When monoclinic Na2BiSbO4 (C2, monoclinic) is calculated with r²SCAN, the hole eff. mass (directional harmonic avg.) is 1.108 m_e.

When rhombohedral AgYIn2I6 (R3, rhombohedral) is calculated with GGA-PBEsol (remark: doubtful), the hole eff. mass (directional harmonic avg.) is 0.982 m_e.

We ran HSE06 on SrPb5Te6 (C2/m) (-1.5% biaxial strain in the (001) plane) (remark: doubtful) and found that its hole eff. mass (directional harmonic avg.) is 0.345 m_e.

We ran WC on Ca2HfTiO6 (I4/m) (remark: doubtful) and found that its hole eff. mass (directional harmonic avg.) is 0.720 m_e.